Task: estimate the PET-MAD-S 1.6 (machine-learned potential) result for SnGe2TiO8 (Cmm2).
Answer: shear modulus (Hill average) 123.1 GPa and Young's modulus (Hill average) 312.3 GPa

Task: estimate the MACE-MPA-0 (machine-learned potential) result for trigonal BaSr2Sn3O9 (P-3m1, no. 164).
Answer: shear modulus (Hill average) 79.54 GPa, Young's modulus (Hill average) 199.8 GPa, elastic constant C11 242.0 GPa, elastic constant C12 85.98 GPa, elastic constant C13 83.14 GPa and elastic constant C33 240.9 GPa

Task: estimate the PET-OMAD-S (machine-learned potential) result for tetragonal Sc6InB2Sb (P4/mmm, no. 123).
Answer: shear modulus (Hill average) 65.86 GPa, Young's modulus (Hill average) 155.7 GPa, elastic constant C11 188.2 GPa, elastic constant C12 28.52 GPa, elastic constant C13 27.80 GPa and elastic constant C33 189.0 GPa

Task: estimate the r2SCAN+rVV10 result for tetragonal CaSnO2 (P4mm, no. 99) (remark: doubtful: the cell is unstable against strain in DFT).
Answer: shear modulus (Hill average) 15.86 GPa, Young's modulus (Hill average) 42.25 GPa, elastic constant C11 92.26 GPa, elastic constant C12 87.23 GPa, elastic constant C13 23.75 GPa and elastic constant C33 30.82 GPa

Task: estimate the r²SCAN result for orthorhombic Ge3SSe2 (Immm, no. 71).
Answer: shear modulus (Hill average) 47.48 GPa, Young's modulus (Hill average) 114.3 GPa, Poisson's ratio (Hill average) 0.203, longitudinal speed of sound in a polycrystal 4.909 km/s, transverse speed of sound in a polycrystal 2.996 km/s and elastic Debye temperature 355.1 K

Task: estimate the PET-MAD-S 1.6 (machine-learned potential) result for orthorhombic Sr3PbF8 (Cmmm, no. 65).
Answer: shear modulus (Hill average) 33.25 GPa, Young's modulus (Hill average) 86.79 GPa, Poisson's ratio (Hill average) 0.305, longitudinal speed of sound in a polycrystal 4.767 km/s, transverse speed of sound in a polycrystal 2.524 km/s and elastic Debye temperature 330.0 K

Q: What does PET-MAD-S 1.6 (machine-learned potential) give for GaY5N6 (Cm)?
A: The shear modulus (Hill average) is 51.11 GPa, the Young's modulus (Hill average) is 134.5 GPa, the Poisson's ratio (Hill average) is 0.316, the longitudinal speed of sound in a polycrystal is 6.121 km/s, the transverse speed of sound in a polycrystal is 3.176 km/s and the elastic Debye temperature is 417.1 K.

Q: What does SevenNet-l3i5 (machine-learned potential) give for trigonal Pb3ZrTi2O9 (P-3m1, no. 164)?
A: The shear modulus (Hill average) is 68.78 GPa, the Young's modulus (Hill average) is 171.2 GPa, the elastic constant C11 is 220.2 GPa, the elastic constant C12 is 73.14 GPa, the elastic constant C13 is 60.59 GPa and the elastic constant C33 is 182.6 GPa.

Task: estimate the PET-OMat-S (machine-learned potential) result for triclinic Zn4HfGeSi2N8 (P1, no. 1).
Answer: shear modulus (Hill average) 85.33 GPa, Young's modulus (Hill average) 218.0 GPa, Poisson's ratio (Hill average) 0.277, longitudinal speed of sound in a polycrystal 6.752 km/s, transverse speed of sound in a polycrystal 3.748 km/s and elastic Debye temperature 548.5 K

Task: estimate the PET-OMat-S (machine-learned potential) result for rhombohedral Ru2CoNiSi8 (R3m, no. 160).
Answer: shear modulus (Hill average) 38.54 GPa, Young's modulus (Hill average) 106.8 GPa, elastic constant C11 195.6 GPa, elastic constant C12 129.1 GPa, elastic constant C13 129.9 GPa and elastic constant C33 245.9 GPa

Task: estimate the r²SCAN result for B1 indium(III) nitride.
Answer: shear modulus (Hill average) 110.0 GPa, Young's modulus (Hill average) 275.9 GPa, elastic constant C11 294.4 GPa, elastic constant C12 132.4 GPa and elastic constant C44 135.1 GPa

Task: estimate the PET-OMAD-S (machine-learned potential) result for In3GaPSb3 (Pmm2) (on the lattice of In3GaAsSb3).
Answer: shear modulus (Hill average) 22.35 GPa and Young's modulus (Hill average) 56.94 GPa